Calculations on La4S3Te3 (R3m) with r2SCAN+rVV10 yield a volume of 34 A^3/atom.

Calculations on MnB2 (manganese diboride) (P6/mmm) (ε_biax = +0.8% in the (0001) plane) with PBEsol yield a strain perpendicular to the (0001) plane of -0.584 %.

Calculations on InCuO (Cmme) with PBE (remark: doubtful) yield a near-Fermi-level density of states (DOS, window half-width ≈ 0.2 eV) of 0.106 states/eV per atom.

Calculations on ordered AlAs0.25P0.75 (P-43m) with PBEsol yield a volume of 21 A^3/atom.